Computed values

r2SCAN run on Ba₂CaPt₇B₂ in R3̄m, (101̄4)-oriented surface, Ba termination above B finished: direction-averaged surface stress (tensile positive) = 2.5 N/m
r2SCAN run on La₂Bi₄O₉ in C2, (201)-oriented surface, O termination above Bi and O finished: direction-averaged surface stress (tensile positive) = 1.5 N/m
r2SCAN run on PdAl₂ in Fm3̄m, (110)-oriented surface, PdAl₂ termination above PdAl₂ finished: direction-averaged surface stress (tensile positive) = 0.4 N/m
r²SCAN+rVV10 run on C₁₀H₈O₆Zn in C2/c, (010)-oriented surface, 2 H termination above 2 O finished: direction-averaged surface stress (tensile positive) = 0.1 N/m
r2SCAN run on SnP in I4mm, (110)-oriented surface, SnP termination above SnP finished: direction-averaged surface stress (tensile positive) = 0.4 N/m
r2SCAN run on V in Im-3m, (100) surface, ending in V over V finished: direction-averaged surface stress (tensile positive) = 1.7 N/m
r2SCAN run on Hf₂ON₂ in I4/mmm, (100)-oriented surface, Hf₂ON₂ termination above Hf₂ON₂ finished: direction-averaged surface stress (tensile positive) = 1.9 N/m
r2SCAN run on ZrNiSi in Pnma, (100)-oriented surface, a half-occupied layer of Zr termination above a half-occupied layer of Zr and Ni finished: direction-averaged surface stress (tensile positive) = 1.8 N/m
r2SCAN run on KNbS₂ in P6₃/mmc, (101̄0)-oriented surface, S termination above KNb finished: direction-averaged surface stress (tensile positive) = 0.5 N/m
r2SCAN run on MoSi2-type Zr₂Pd in I4/mmm, (101)-oriented surface, a half-occupied layer of Pd termination above Zr finished: direction-averaged surface stress (tensile positive) = 1.4 N/m
r2SCAN run on Rh₂Sn in Pnma, (210)-oriented surface, RhSn termination above Rh finished: direction-averaged surface stress (tensile positive) = 3.2 N/m
r²SCAN+rVV10 run on Sc₂GeTe₄ in C2/m, (100)-oriented surface, a half-occupied layer of Ge termination above Te finished: direction-averaged surface stress (tensile positive) = 0.2 N/m